According to PBEsol, the band of the symmetric In-C stretch of CH3 bonded to In (one mode per cell) at the reacting site after the step O-H* + InMe3 → O-InMe2* + CH4 on OH-terminated α-cristobalite SiO2(101) with 4.9 single Si-OH groups per nm² (in-plane cell area of 1.6 nm²) (remark: not checked against measurements; the product may have lower forms) has an IR intensity per cell with the field normal to the surface of 4.9 km/mol.
According to r²SCAN+rVV10, the band of the C-H stretch of CH3 bonded to C (mixed with the C-H stretch of CH2 bonded to C and N; the 2nd highest in wavenumber of 3 such; one mode per cell) at the reacting site after the step Hf(NEtMe)4 → Hf(NEtMe)3* + NEtMe* on bare (0001) surface of β-Si3N4 (in-plane cell area of 1.5 nm²) (remark: not checked against measurements; the product may have lower forms) has an IR intensity per cell with the field normal to the surface of 8.2 km/mol.
According to rev-vdW-DF2, the band of the bend of H bonded to two Si (one mode per cell) at the reacting site after the step SiH3* → SiH* + H2(g) (at two bonded surface atoms (Si-SiH3 and Si-H)) on otherwise H-saturated Si(110) surface (in-plane cell area of 1.3 nm²) (remark: not checked against measurements; the product may have lower forms) has an IR intensity per cell with the field normal to the surface of 1.8 km/mol.
At the r²SCAN+rVV10 level, the band of the symmetric C-O stretch of O bonded to C and Hf (mixed with the C-C stretch of C bonded to C and two O; skeletal bend at C bonded to C and two O; one mode per cell) at the reacting site after the step OH* + CF3COOH → O2CCF3* + H2O on HfO2(-111) (monoclinic, hydroxylated, terminal OH 2.3/nm², bridging OH 2.3/nm²) (in-plane cell area of 1.3 nm²) (remark: not checked against measurements; the product may have lower forms) shows an IR intensity per cell with the field normal to the surface of 37 km/mol.